formula & space group & system & functional & E$_{form}$ [eV/atom] \\
\hline
MoTi$_3$N$_5$ & No. 10 & - & r2SCAN & -1.44 \\
HfSc$_2$O$_5$ & No. 15 & no spin & r2SCAN & -3.77 \\
TcMoBr$_7$ & No. 166 & - & r2SCAN+rVV10 & -0.43 \\
Ta$_2$Ba$_4$O$_9$ & No. 62 & no spin & r2SCAN & -3.19 \\
YCrC2 & P63/mmc & - & r2SCAN & -0.28 \\
SrSiN$_2$ & No. 14 & - & r2SCAN+rVV10 & -1.46 \\
AlInSrO$_4$ & No. 62 & - & r2SCAN & -2.66 \\
Ni$_3$CoWTa$_3$B$_4$ & No. 6 & - & r2SCAN & -0.60 \\
Nb4GaC2 & Cmcm & - & r2SCAN & -0.59 \\
MoTaC$_2$ & No. 166 & - & r2SCAN & -0.27 \\
Ba$_2$Ge$_2$Bi & No. 11 & - & r2SCAN & -0.76 \\
YMnGeO5 & C2/c & - & r2SCAN & -2.58 \\
Mo$_3$InN$_5$ & No. 63 & - & r2SCAN & -0.17 \\
Y2Te2S & Pnma & - & r2SCAN+rVV10 & -1.87 \\
Zr3Ti2Mn3 & Cm & - & r2SCAN & -0.04 \\
InScS$_2$ & No. 166 & - & optB86b-vdW & -1.42 \\
Ga$_2$AgAs & No. 123 & - & r2SCAN+rVV10 & 0.09 \\
Mn$_2$BaSbP & No. 63 & - & r2SCAN & -0.87 \\
SnNa$_5$P$_3$ & No. 14 & - & HSE06 & -0.43 \\
GeSbAsSe$_5$ & No. 19 & - & r2SCAN+rVV10 & -0.24 \\
Sn$_2$BeN$_2$ & No. 6 & - & r2SCAN+rVV10 & -0.38 \\
Au$_5$SbS$_4$ & No. 146 & - & r2SCAN+rVV10 & 0.02 \\
AlMn$_2$AgTe$_4$ & No. 115 & - & r2SCAN+rVV10 & -0.42 \\
Rh5As2 & P4/mmm & - & r2SCAN+rVV10 & -0.21 \\